## reaction Ti(N(CH3)2)2Cl2* + SiH3* → Ti(N(CH3)2)2Cl* + SiH3Cl* on Si/Ti-terminated C54-TiSi2(131) (axes a < b < c)
rev-vdW-DF2 results
stretched Ti-Cl bond length in the TS geometry (bond breaking): 3.42 Å
Cl-Si bond length in the transition state (forming bond): 3.17 Å
TS imaginary mode frequency with a frozen slab (absolute value): 216 cm⁻¹
net Bader charge of the adsorbate at the transition state: -0.89 e
ZPVE correction to the forward barrier height: -0.02 eV